[LDA] CuPt₆Fe (space group P4/mmm): DOS near E_F (about ±0.2 eV) = 0.870 states/eV per atom, degree of spin polarisation around E_F = -11.53 %, Hill shear modulus = 101.2 GPa, E_Hill = 270.9 GPa, elastic stiffness coefficient c11 = 376.9 GPa, elastic stiffness coefficient c12 = 225.4 GPa
[r²SCAN] In₃MgEu₄ (space group R3̄m): cell volume per atom = 30.9 A^3/atom